* oxidative addition reaction Ir(Me-amd)(CO)(g) + HCl(g) → IrH(Me-amd)Cl(CO)(g), Me-amd: N,N'-dimethylacetamidinate: ωB97X-D3(BJ) Cl–H distance in the product (broken bond) 3.03 Å, Mayer bond order of the broken Cl-H bond in the product 0.00, product Ir-Cl bond length (bond formed by the reaction) 2.31 Å, Ir-Cl Mayer BO (bond formed, product) 0.83, product Ir-H bond length (bond formed by the reaction) 1.53 Å, Ir-H Mayer BO (bond formed, product) 0.97
* oxidative addition reaction Pt(CH3)2(CO) + HCl → PtH(CH3)2Cl(CO) in the gas phase: ωB97X-D3(BJ) (remark: a species has a lower, rearranged form) Cl–H distance in the product (broken bond) 3.68 Å, Mayer bond order of the broken Cl-H bond in the product 0.06, product Pt-Cl bond length (bond formed by the reaction) 2.34 Å, Pt-Cl Mayer BO (bond formed, product) 0.72, product Pt-H bond length (bond formed by the reaction) 1.53 Å, Pt-H Mayer BO (bond formed, product) 0.82
* reactant complex of the gas-phase oxidative addition Ir(EtCp) + HCl → IrH(EtCp)Cl, triplet: ωB97X-D3(BJ) Cl–H distance (bond broken in the reaction) 1.29 Å, Mayer bond order of the Cl–H bond broken in the reaction 0.94, Ir–Cl separation for the bond created by the reaction 2.36 Å, Mayer bond index of the Ir-Cl bond that the reaction creates 0.50, Ir–H separation for the bond created by the reaction 3.00 Å, Mayer bond index of the Ir-H bond that the reaction creates 0.00
* gas-phase oxidative addition Rh(EtCp)(CO) + HCl → RhH(EtCp)Cl(CO): ωB97X-D3(BJ) Cl–H distance in the product (broken bond) 2.67 Å, Mayer bond order of the broken Cl-H bond in the product 0.00, product Rh-Cl bond length (bond formed by the reaction) 2.33 Å, Rh-Cl Mayer BO (bond formed, product) 0.83, product Rh-H bond length (bond formed by the reaction) 1.54 Å, Rh-H Mayer BO (bond formed, product) 0.85
* the gas-phase oxidative addition RhH(CO)3 + HCl → RhH2Cl(CO)3: ωB97X-D3(BJ) Cl–H distance in the product (broken bond) 2.92 Å, Mayer bond order of the broken Cl-H bond in the product 0.00, product Rh-Cl bond length (bond formed by the reaction) 2.42 Å, Rh-Cl Mayer BO (bond formed, product) 0.83, product Rh-H bond length (bond formed by the reaction) 1.56 Å, Rh-H Mayer BO (bond formed, product) 0.82
* reactant complex of the gas-phase oxidative addition Pt(CH3)2(cod) + HCl → PtH(CH3)2(cod)Cl, singlet; cod: 1,5-cyclooctadiene: ωB97X-D3(BJ) Cl–H distance (bond broken in the reaction) 1.31 Å, Mayer bond order of the Cl–H bond broken in the reaction 0.82, Pt–Cl separation for the bond created by the reaction 3.55 Å, Mayer bond index of the Pt-Cl bond that the reaction creates 0.11, Pt–H separation for the bond created by the reaction 2.26 Å, Mayer bond index of the Pt-H bond that the reaction creates 0.09
* transition state of the gas-phase oxidative addition Ir(Me-amd)(CO)2 + HCl → IrH(Me-amd)Cl(CO)2, singlet path; Me-amd: N,N'-dimethylacetamidinate: ωB97X-D3(BJ) bond-breaking Cl···H distance 1.78 Å, Cl-H Mayer bond order (breaking bond) 0.32, forming Ir–Cl bond length 2.71 Å, Ir–Cl Mayer bond order (forming bond) 0.40, forming Ir–H bond length 1.60 Å, Ir–H Mayer bond order (forming bond) 0.64
* reactant complex of the gas-phase oxidative addition Ir(MeCp) + HCl → IrH(MeCp)Cl, triplet: ωB97X-D3(BJ) Cl–H distance (bond broken in the reaction) 1.29 Å, Mayer bond order of the Cl–H bond broken in the reaction 0.94, Ir–Cl separation for the bond created by the reaction 2.36 Å, Mayer bond index of the Ir-Cl bond that the reaction creates 0.50, Ir–H separation for the bond created by the reaction 3.00 Å, Mayer bond index of the Ir-H bond that the reaction creates 0.00